| Formula | Symmetry | System | Method | Cleaving energy [J/m2] |
|---|---|---|---|---|
| β-indium monoselenide | P63/mmc | 2D form, 1 ML | PBE+D3(BJ) | 0.3 |
| platinum dioxide | P63mc | 2D form, 5 ML | MACE-MPA-0+D3(BJ) (machine-learned potential) | 0.8 |
| 2H-SSeW | P63mc | 2D form, 3 ML | PBE+D3(BJ) | 0.7 |
| tetragonal iron telluride | P4/nmm | 2D form, 2 ML | PBE+D3(BJ) | 0.6 |